Simulation summary

According to r2SCAN with independent particles and r2SCANh's gap, at 2000 nm, Ag2HgGeTeS3 (space group Cm) (gap: own, wavelength: 2000, thickness: 500) has a n at 2000 nm (for ħω < direct Eg) of 2.89 and a birefringence Δn at 2000 nm for a photon energy below the direct gap of 0.133.